Computed values

We ran DD-RSH-CAM with spin-orbit coupling on As$_{4}$S$_{5}$ (tetraarsenic pentasulfide) [P2$_{1}$/m] and found that its calculated excess of the least direct gap over the band gap by DD-RSH-CAM is 0.27 eV.

We ran r2SCAN on Nb$_{7}$Rh$_{6}$ (01$\bar{1}$5) [R$\bar{3}$m] and found that its surface energy is 2.54 J/m².

We ran r2SCAN on MgAlSiN$_{3}$ [Cc] and found that its formation energy is -1.40 eV per atom.

We ran the study of doping limits (r2SCAN, against HSE06's band edges) on calcite-type aluminium orthoborate and found that its n-type doping limit below the conduction-band bottom is 1.77 eV and its p-type doping limit above the valence-band top is 0.56 eV.

When ordered HgTe$_{0.8}$S$_{0.2}$ [P3m1] is calculated with r2SCAN+rVV10, the volume is 32.9 Å³ per atom.

We ran r2SCAN+rVV10 on TiTa$_{6}$Re$_{5}$ [Cmmm] and found that its bulk modulus is 277 GPa.

We ran r2SCAN on Zr$_{2}$MnFe$_{3}$ (10$\bar{1}$7) [R$\bar{3}$m] and found that its surface energy is 2.39 J/m².

We ran r2SCAN on Sc$_{2}$VC$_{2}$ [C2/c] and found that its density is 4.03 g/cm³, its energy above competing phases is -8 meV/atom, its cohesive energy is 6.23 eV/atom and its states at Fermi level is 0.44 per eV per atom.

We ran a calculation of effective masses (r2SCAN on HSE06's structure, without spin-orbit coupling) on Mg$_{2}$InSbN$_{4}$ [Pmn2$_{1}$] and found that its holes' distance to the next band at their edge is 0.06 eV.

When Sr2BeP2 [Cmc21] (start: HSE06) is calculated with G₀W₀@HSE06, the least direct gap by G0W0 from HSE06 is 1.70 eV and the excess of the least direct gap over the band gap by G0W0 from HSE06 is 0.96 eV.

When Bi$_{3}$SbTe$_{6}$ [R3m] is calculated with HSE06+D3, the net magnetic moment is 0.00 μB per atom.

We ran PBEsol on cubic SrVO$_{3}$ and found that its formation energy is -2.87 eV per atom.

When RbAu$_{3}$Ga$_{2}$ (110) [Pnma] is calculated with r2SCAN, the work function is 3.52 eV.

We ran r2SCAN+rVV10 on Fe5Ga3 [Cmmm] and found that its density is 8.07 g/cm³, its energy above competing phases is 27 meV/atom, its cohesive energy is 4.32 eV/atom and its states at Fermi level is 0.37 per eV per atom.

When ScAlN2 [Pna21] is calculated with HSE06, the volume is 12.1 Å³ per atom.

We ran r2SCAN+rVV10 on the (0001) facet of BSe (boron monoselenide) [R$\bar{3}$m] and found that its ionization potential is 5.43 eV.